Computed values

According to r2SCAN ΔSCF on r2SCAN+rVV10 geometries, a C atom (in a molecule with no bond to the surface; bonded to H, 2 C and Ru; C-C 1.44 to 1.52 Å, C-Ru 2.16 Å; one of 4 alike) of intact adsorbed (benzene)(1,3-cyclohexadiene)ruthenium on (101) surface of α-cristobalite SiO2 with a single-silanol density of 4.9 nm⁻² (at a coverage of 0.61/nm²) (remark: not checked against measurements) has a core-level C 1s binding-energy shift (relative to C bonded to H, 2 C and Ru in gaseous Ru(C6H6)(chd), a mean over 4 such atoms) of -0.05 eV, an initial-state part of the C 1s shift (relative to C bonded to H, 2 C and Ru in gaseous Ru(C6H6)(chd), a mean over 4 such atoms) of 0.66 eV and a final-state (screening) part of the C 1s shift (relative to C bonded to H, 2 C and Ru in gaseous Ru(C6H6)(chd), a mean over 4 such atoms) of -0.71 eV. At the HISS level, a Si dangling bond (backed by two Si and one Ge) with N in place of the Si near the interface of SiO2 on Si0.75Ge0.25(110) strained to Si (0.9 Å into the Si0.75Ge0.25 from interface 2) (remark: one site in one model; shallow levels aren't counted) shows a charge state with the lowest formation energy at every Fermi level in the Si0.75Ge0.25 gap of 0.00 e. At the r2SCAN molecular dynamics level, the recoil ejection of O from the surface of initially adsorbate-free TiN(100) slab with O added at an areal density of 16.8 nm⁻² (O bonded to 2 Ti atoms of the slab and 3.24 Å lower than the highest atom, initial velocity along the outward normal, 0.71 nm² supercell, T = 0 K) (remark: not checked against measurements; from the kinematics of one elastic head-on hit from behind, so not a sputtering threshold) shows a minimum incident He ion energy to reach the recoil threshold of 15.8 eV, a minimum incident Ne ion energy to reach the recoil threshold of 10.3 eV, a minimum incident Ar ion energy to reach the recoil threshold of 12.4 eV, a minimum incident Kr ion energy to reach the recoil threshold of 18.8 eV, a minimum incident Xe ion energy to reach the recoil threshold of 26.2 eV and an electron beam energy at the knock-on threshold of 69.3 keV. According to r2SCAN+rVV10//rev-vdW-DF2, RuCl2(CO)3* → RuCl(CO)3* + Cl* on Ru(0001) with 3.9 × 10¹⁴ Cl atoms/cm² present beforehand (slab area 1.02 × 10⁻¹⁴ cm² per cell) (remark: the same calculation in rev-vdW-DF2 missed its lab check on clean surfaces' barriers; the layer rearranges into a higher form than its reference, and a lower one may exist) has an energy barrier for the surface reaction from the adsorbed initial state of 0.23 eV. At the LAK on r2SCAN geometries level, an O atom (bonded to 2 In and 2 Zn at 1.95 to 2.51 Å) in a-In-Zn-O (cation ratio In:Zn = 2:1) (non-defective cell, melt-quench realization 7) (remark: such values missed their lab check; a learned potential made the glass) shows a C_Q (e²qQ/h) of ¹⁷O of 2.27 MHz. At the RPBE at r2SCAN's lattice level, the (Hf_{Al} + H_{i}) complex in theta-aluminium oxide (Cs geometry, charge q = -2) shows a mean bond length d_H–Al from the defect H to its 2 nearest Al atoms (100-atom host supercell, 1×1×1 k-mesh) of 1.762 Å. According to LAK ΔSCF on r2SCAN geometries, the metal atom (of those within 4 Å) whose 1s level changes most at interstitial H (charge +1) in non-crystalline Ga2O3 (remark: not checked against measurements; a learned potential made the glass; without the cell's charged background, about 0.2 eV higher per unit of positive charge; some sites include a lasting rearrangement of the glass) has a Ga 2p core-level shift (CLS) averaged over 31 Ga sites and referenced to the mean Ga binding energy in the defect-free film of 0.28 eV, a Ga 2p BE shift vs. the defect-free film's Ga mean (lowest of 31 Ga sites) of -0.39 eV, a Ga 2p core-level shift (CLS) from the mean Ga 2p BE of the defect-free film, maximum across the 31 sites that are Ga of 0.79 eV, a Ga 2p BE shift vs. the defect-free film's Ga mean (average of the 14 sites with 4 O as bonded neighbors) of 0.39 eV, a Ga 2p BE shift vs. the defect-free film's Ga mean (average of the 14 sites with 5 O as bonded neighbors) of 0.24 eV and a Ga 2p BE shift vs. the defect-free film's Ga mean (average of the 3 sites with 6 O as bonded neighbors) of -0.05 eV. At the DFT (PBEsol) level, antimony substituted on a Si site at the CSL interface between C54-type TiSi2(001) and N-terminated TiN(111) (solute coverage of one atom per 1.38 nm², surface unit cells matched 7:19, relative rotation 4.2°, -3.1% and -3.6% strain on TiN, a < b < c setting) (remark: not checked against measurements; an idealized interface, with no sites tried inside the TiN) shows a lowest segregation energy, referenced to a substitutional site in bulk TiSi2 (negative values favour segregation) of -0.87 eV. According to r2SCAN meta-GGA, a Ga atom (bonded to 4 O; 3.26 Å from the defect) at an O vacancy (charge 0; the missing O was bonded to 1 In and 2 Ga; nearest metals Ga at 1.8 Å, In at 1.8 Å, Ga at 2.8 Å, Ga at 3.3 Å and Zn at 3.3 Å) in amorphous InGaZnO_x (In/Ga/Zn molar ratio 1/3/2) (remark: such values missed their lab check; a learned potential made the glass) has a ⁷¹Ga quadrupole coupling C_Q (eQV_zz/h) of 21.6 MHz and a η_Q of 0.45. At the r2SCAN+rVV10 level, an N atom (in C8H20N2OTa; bonded to C and Ta) of the adsorbed product of the step O-Ta(NtBu)(NEt2)2* + H2O → O-Ta(NtBu)(NEt2)(OH)* + HNEt2 (earlier: Ta(NtBu)(NEt2)3 binds at O-H and loses NEt2 as HNEt2) on a-InGaZnO4 with OH coverage of 6.9 nm⁻² (at a coverage of 0.86/nm²) (remark: one small patch, and a learned potential made the glass; the surface is metastable, as it has a lower form; the product may have lower forms) shows an internuclear distance of the nitrogen-carbon bond of 1.43 Å, an internuclear distance of the nitrogen-tantalum bond of 1.79 Å and a height h above the top non-H atom of the adsorbate-free slab of 1.3 Å. According to HSE06-D3(BJ) on r2SCAN+rVV10 geometries, the HfSSe-on-HfS2 bilayer, AbC CbA stacked, with the HfSSe layer ordered Se-Hf-S upward (anion positions in capital letters, lowest plane first, strained to remove the lattice mismatch) (remark: not checked against measurements; sensitive to the layer spacing, which this method didn't relax) has an energy difference relative to the AbC AcB stacking configuration of 103.95 meV per unit cell. At the r2SCAN molecular dynamics level, the recoil ejection of SiH from the surface of 2×1-reconstructed Si0.5Ge0.5(100) with one H on each dimer atom, modified by adding O at 3.3 per nm² (15.58 eV recoil of SiH as a whole along the outward surface normal, with 1 Si-Ge and 2 Si-O bonds to the surface and Si 1.36 Å below the highest atom, 1.22 nm² cell, 0 K, single trajectory) shows a ΔE_pot(t = 5.35 fs) of 2.07 eV, a ΔE_pot(t = 11.46 fs) of 5.53 eV, a ΔE_pot(t = 17.97 fs) of 7.64 eV, a ΔE_pot(t = 26.84 fs) of 8.66 eV, a ΔE_pot(t = 37.93 fs) of 10.11 eV and a ΔE_pot(t = 49.78 fs) of 10.66 eV. According to DD-RSH-CAM, Cr_{Al} in luzonite-type Ga3AlAs4 (ordered alloy) (remark: this method missed its lab check) has a lowest stable charge state q of -1 e. At the rev-vdW-DF2 level, an ordered monolayer of the phosphonic acid C11H23O3P (R-PO(OH)2 → RPO3H* + H*, R = undec-10-enyl, H* on a surface anion) on uncoated wurtzite-phase ZnO (10-10) (remark: not checked against measurements; a small difference, which magnifies errors; at one density or more, protons moved, so the layer isn't quite the equation's product) shows an incremental reaction energy per added molecule (2.39 → 2.98 nm⁻², negative if exothermic) of -4.1 eV. According to r2SCAN on r2SCAN+rVV10 geometries, a B atom (in B2H6; bonded to 3 H, and to O of the surface) of reacted B2H6 (rearranged) on Cu2O(111) (clean surface) (at a coverage of 0.81/nm²) (remark: another termination may be more stable; the surface is metastable, as it has a lower form; includes a rearrangement of the slab; other products may be lower) has a net Bader charge of the boron atom in the ground state of 1.94 e. At the HISS level, N on O's site near the interface of SiO2 on Si3N4 (5.2 Å into the amorphous SiO2 from interface 2, at a site bonded to 2 Si, Fermi level at the VBM of amorphous Si3N4, against N2 molecules and O2 molecules) (remark: one site in one model; not checked against measurements) shows a formation energy of the +1 charge state of 6.34 eV and a formation energy of the 0 charge state of 5.41 eV.